{"compound": "TiNb2C3", "space_group": "C2/m", "system": "gap: HSE06, wavelength: 365, period: 100, width: 30, height: 150", "method": "PBEsol, with independent particles", "film's refractive index n at 365 nm": 3.77, "film's extinction coefficient k at 365 nm": 2.73}
{"compound": "Sc3Cu4Si4", "space_group": "Immm", "system": "gap: HSE06, wavelength: 365, period: 100, width: 30, height: 150", "method": "PBEsol, with independent particles", "film's refractive index n at 365 nm": 2.61, "film's extinction coefficient k at 365 nm": 2.68}